DFT results

crystal; space group; functional; remark; Rb₂BaCd₂Se₄–Rb₂BaCd₂S₄ mixing energy (C2/m endmembers as reference) [meV per atom]
Rb2BaCd2Se3S; Cm; PET-MAD-S 1.6 (machine-learned potential); doubtful: the cell and its end members may not have kept one structure; 6.424
Rb₂BaCd₂Se₂S₂; Cm; DFT-r2SCAN; -; 2.323